Computed values

wurtzite GaN, (S_N + Mn_Ga) complex, charge 0, spin 5/2, about Cs symmetry, nucleus: Ga with 4 N at 1.91 to 1.96 Å, 3.02 Å from the atom with the most spin, mean of 2 alike by hybrid DFT (HSE06) -> e²qQ/h for ⁶⁹Ga -8.56 MHz, electric field gradient asymmetry parameter 0.35, net spin within the atom's Voronoi cell 0.010 electrons, spin-up minus spin-down s occupation in the atom's PAW sphere 0.002 electrons, PAW-sphere p spin population of the atom 0.003 electrons, d-orbital spin population in the atom's PAW sphere 0.003 electrons